Calculated properties

* KMn₅S₈ (P1̄, triclinic): DFT (r2SCAN) conduction-band density-of-states effective mass 1.8 m_e, electron effective density of states (Nc) at 300 K 5.9e+19 cm^-3, energy difference from the first conduction band to the next with the same spin 0.12 eV, effective mass of a hole (m*h) 2.0 m_e, hole density-of-states effective mass 3.4 m_e, valence-band effective DOS at 300 K 1.5e+20 cm^-3